When InGaAl₂Se₆ (Cm, #8) is calculated with HSE06+D3(BJ) (remark: doubtful: it includes the strain energy of another functional's geometry), the mixing enthalpy with respect to Cmc21 InAlSe₃ and Cmc21 GaAlSe₃ is 4.235 meV/atom.